DFT results

1. popovite (Cu5O2(AsO4)2): r2SCAN+U lowest zone-centre optical mode frequency 77 1/cm
2. cubic Ca3InO4 in Pm-3m: DFT-r2SCAN lowest zone-centre optical mode frequency 59 1/cm, highest Γ-point phonon frequency without LO–TO splitting 348 1/cm
3. triclinic La8LuSc5Al2O24 in P-1: DFT-r2SCAN lowest zone-centre optical mode frequency 74 1/cm, maximum phonon frequency ω_max at Γ (with NAC) 701 1/cm, mean infrared-active phonon frequency 168 1/cm
4. BaCdSiS4 in Ama2: r2SCAN+rVV10 lowest zone-centre optical mode frequency 20 1/cm, maximum phonon frequency ω_max at Γ (with NAC) 566 1/cm, mean infrared-active phonon frequency 123 1/cm
5. Cu2Ge3O8 in C2/m: r2SCAN+U lowest zone-centre optical mode frequency 153 1/cm
6. rhombohedral LaB3O6 in R3: lattice dynamics at Γ (perturbation theory in HSE06, with r2SCAN's k-mesh correction) lowest zone-centre optical mode frequency 148 1/cm, highest Γ-point phonon frequency without LO–TO splitting 1080 1/cm
7. orthorhombic NaGdTi2O6 in Cmc21: DFT-r2SCAN lowest zone-centre optical mode frequency 68 1/cm
8. triclinic VWO5 in P-1: r2SCAN+U lowest zone-centre optical mode frequency 107 1/cm
9. orthorhombic Cu2ZnTi2Ta2O12 in Pnnn: r2SCAN+U lowest zone-centre optical mode frequency -38 1/cm
10. monoclinic Na6Cu3Ti2GeO12 in C2/m: DFT-r2SCAN lowest zone-centre optical mode frequency 121 1/cm
11. Ruddlesden-Popper Sr2MnO4: r2SCAN+U lowest zone-centre optical mode frequency 132 1/cm
12. columbite-type NiV2O6 in Pbcn: r2SCAN+U lowest zone-centre optical mode frequency 70 1/cm
13. monoclinic TiNbVO6 in P21: DFT-r2SCAN lowest zone-centre optical mode frequency 46 1/cm
14. monoclinic Hf2TeO6 in P21/c: r2SCAN+D4 lowest zone-centre optical mode frequency 47 1/cm, maximum phonon frequency ω_max at Γ (with NAC) 812 1/cm, out-of-plane static relative permittivity ε_r 20.16
15. monoclinic BiAsO3 in P21/c: r2SCAN+D4 lowest zone-centre optical mode frequency 38 1/cm, maximum phonon frequency ω_max at Γ (with NAC) 754 1/cm, out-of-plane static relative permittivity ε_r 21.82
16. K7NaNb8O16F16 in P1: r2SCANh lowest zone-centre optical mode frequency 35 1/cm, maximum phonon frequency ω_max at Γ (with NAC) 981 1/cm
17. trigonal Hf(SeO3)2 in P-3: r2SCAN+rVV10 lowest zone-centre optical mode frequency 72 1/cm, maximum phonon frequency ω_max at Γ (with NAC) 943 1/cm
18. Na2Sn2Br3Cl3 in R3: r2SCAN+rVV10 lowest zone-centre optical mode frequency 34 1/cm, maximum phonon frequency ω_max at Γ (with NAC) 238 1/cm, mean infrared-active phonon frequency 76 1/cm
19. NH4Ga3F9 in P63mc: DFT-r2SCAN lowest zone-centre optical mode frequency -127 1/cm, highest Γ-point phonon frequency without LO–TO splitting 3533 1/cm
20. orthorhombic Rb2TiAs2 in Ibam: r2SCAN+rVV10 lowest zone-centre optical mode frequency 56 1/cm, maximum phonon frequency ω_max at Γ (with NAC) 374 1/cm
21. CuZnTiO4 in Imma: DFT-r2SCAN lowest zone-centre optical mode frequency -42 1/cm
22. monoclinic GdTiMoO6 in P21/c: r2SCAN+U lowest zone-centre optical mode frequency 65 1/cm
23. monoclinic InSb2S4Cl in C2/m: r2SCAN+rVV10 lowest zone-centre optical mode frequency 39 1/cm, maximum phonon frequency ω_max at Γ (with NAC) 307 1/cm, mean infrared-active phonon frequency 74 1/cm
24. monoclinic Y3SbTe6 in C2/m: r2SCAN+rVV10 lowest zone-centre optical mode frequency 50 1/cm, maximum phonon frequency ω_max at Γ (with NAC) 194 1/cm, mean infrared-active phonon frequency 87 1/cm
25. monoclinic MnSiO3 in P21/c: r2SCAN+U lowest zone-centre optical mode frequency 64 1/cm
26. orthorhombic LaVO3 in Pnma: r2SCAN+U lowest zone-centre optical mode frequency -549 1/cm
27. orthorhombic BaZnSiS4 in Ama2: r2SCAN+rVV10 lowest zone-centre optical mode frequency 46 1/cm, maximum phonon frequency ω_max at Γ (with NAC) 571 1/cm, mean infrared-active phonon frequency 131 1/cm
28. hexagonal InS in P63mc: r2SCAN+rVV10 lowest zone-centre optical mode frequency 22 1/cm, maximum phonon frequency ω_max at Γ (with NAC) 316 1/cm
29. monoclinic NiTaVO6 in C2/m: DFT-r2SCAN lowest zone-centre optical mode frequency 68 1/cm
30. triclinic Ba3NbO6 in P1: DFT-r2SCAN lowest zone-centre optical mode frequency 75 1/cm
31. orthorhombic MnTi2O6 in Pnnm: DFT-r2SCAN lowest zone-centre optical mode frequency 87 1/cm
32. V2Mo2O11 in R-3m: r2SCAN+rVV10 lowest zone-centre optical mode frequency -460 1/cm, maximum phonon frequency ω_max at Γ (with NAC) 1035 1/cm